Calculated properties

| Compound | Symmetry | Case | expt. | Method | Remark | Result |
|---|---|---|---|---|---|---|
| AgCuPdGe | F-43m | - | - | LDA | - | average DOS within approximately ±0.2 eV of the Fermi level 0.365 states/eV per atom; Fermi velocity averaged over the Fermi surface 7.719 10⁵ m/s |
| Ba2ZrSnO6 | P4/mmm | +2.4% biaxial strain in the (001) plane | - | LDA | - | E_strain 16.40 meV atom⁻¹; average in-plane normal stress (+ tensile, − compressive) 7.675 GPa |
| NbFe6Ge6 | P6/mmm | - | - | PBEsol | - | enthalpy of formation -0.3 eV per atom |
| CoMn | R-3m | - | - | PBEsol | doubtful | volume per atom 10 Å³/atom |
| ScCuSTe | Pmm2 | uniaxial strain ∥ [001]: -3%, transverse dimensions constant | - | HSE06 | doubtful: the gap is so narrow that the bands may be crossed or inverted | calculated band-gap energy 0.1 eV |
| antimony telluride | - | ultrathin sheet, isotropic in-plane strain of +3% | - | HSEsol | doubtful | calculated minimum direct band gap 1.217 eV |
| YNbCoAu | Amm2 | - | - | r²SCAN | - | average DOS within approximately ±0.2 eV of the Fermi level 0.464 states/eV per atom; Fermi velocity averaged over the Fermi surface 3.835 10⁵ m/s |
| ordered Sn0.5Si0.5O2 | P2 | (001) in-plane biaxial strain of +1% | - | PBE | - | me* 0.54 m0 |
| Pb5S2Se2Te | I4mm | I4mm order with 20% unlike pairs | - | PET-OMAD-S (machine-learned potential) | - | relative energy taking the I4mm atomic ordering with 60% unlike-species pairs as zero 0.133 meV atom⁻¹ |
| In4SbBi3 | Pmma | applied [100]–[001] shear of +2.25% | - | WC | - | shear component of the stress tensor 0.304 GPa |
| Bi2Ga2AlN5 | I-4m2 | - | - | PBE | - | volume per atom 15 Å³/atom |
| lead zirconate | Amm2 | (010) in-plane biaxial strain of +1% | - | PBEsol | - | calculated minimum direct band gap 2.835 eV |
| HfZrN | Cmmm | -2.4% biaxial strain in the (100) plane | - | PBE | - | lattice parameter a 7.654 Å; length of lattice vector b 7.500 Å; lattice parameter c 3.201 Å; density ρ 10.26 g/cm3; mean nearest-neighbor separation 2.225 Å; d_min(Zr–first shell) 2.214 Å |
| BST50 | Pm | +1.5% [010] uniaxial strain | - | PBEsol | - | volume per atom 12 Å³/atom |
| Na2FBr | Pmmn | - | - | PET-MAD-S 1.6 (machine-learned potential) | - | volume per atom 19 Å³/atom |
| CuScF4 | R-3m | - | - | PBEsol | doubtful | hole effective mass (harmonic mean over directions) 4.667 m0 |
| CSi3O8 | R3m | - | - | PBE0@PBE | - | calculated minimum direct band gap 7.798 eV |
| TaRhCo2 | P4/mmm | (100) in-plane biaxial strain of +1.5% | - | PBE | without LO-TO splitting | top zone-centre optical mode 238 cm^-1 |
| ordered InSe0.5S0.5 | Pm | - | - | LDA | doubtful: the gap is so narrow that the bands may be inverted | hole effective mass (harmonic mean over directions) 0.095 m0 |
| Hf2VRh | I4_1/amd | - | - | MACE-MPA-0 (machine-learned potential) | - | volume per atom 18 Å³/atom |
| NaLiTa2O6 | Fm-3m | under an applied pressure of 2.5 GPa | - | PBEsol | - | lattice parameter a 7.848 Å; density ρ 6.704 g/cm3; mean nearest-neighbor separation 2.125 Å; average nearest-neighbor distance at the 12-coordinate Na site 2.775 Å |
| Cd2NF | R-3m | uniaxial strain ∥ [0001]: +1.5%, transverse dimensions constant | - | RPBE | - | average DOS within approximately ±0.2 eV of the Fermi level 0.128 states/eV per atom; E_strain 0.832 meV atom⁻¹; uniaxial stress (tension positive) 1.405 GPa |
| pyrite-type zinc diselenide | - | - | - | HSEsol | - | calculated minimum direct band gap 1.756 eV |
| Mn2GaAlGe2 | P4mm | - | - | MACE-MPA-0 (machine-learned potential) | - | volume per atom 15 Å³/atom |
| lanthanum manganite | Pm-3m | - | LaMnO3 (orthorhombic perovskite, Pnma): optical gap = 1.1 eV (approximate) | WC | - | calculated band-gap energy 0.0 eV |
| Pb2Ge2Se3Te3 | Cm | -3% biaxial strain in the (001) plane | - | rVV10 | - | volume per atom 29 Å³/atom |
| K4NiBi2 | C222_1 | - | - | PBE | - | lattice parameter a 6.238 Å; length of lattice vector b 10.45 Å; lattice parameter c 17.02 Å |
| 2H-silicon carbide | P6_3mc | +0.5% [0001] uniaxial strain | unstrained SiC (2H, P63mc): electronic permittivity = 6.84 (along c) | PBE | - | lowest zone-centre optic mode frequency (negative when imaginary) 257.3 cm^-1; orientationally averaged electronic relative permittivity εr,∞ 7.095 |
| ordered AlP0.5As0.5 | P3m1 | uniaxial strain ∥ [0001]: +3%, transverse dimensions constant | - | GFN1-xTB (tight binding) | - | E_strain 7.370 meV atom⁻¹; uniaxial stress (tension positive) 3.539 GPa |
| Cr2O3 | R-3c | +1% biaxial strain in the (11-20) plane, other dimensions held | - | PBEsol | - | mean nearest-neighbor separation 1.952 Å; d_min(O–first shell) 1.952 Å; maximum first-shell bond length around oxygen 2.012 Å |
| Hf4ZrC2N3 | Imm2 | (001) in-plane biaxial strain of +3%, no out-of-plane cell relaxation | - | RPBE | - | average DOS within approximately ±0.2 eV of the Fermi level 0.250 states/eV per atom |
| CoPtNi2Al4 | I4/mmm | (001) in-plane biaxial strain of -0.5% | - | PBE | - | magnetic moment per atom 0.1 μ_B/atom |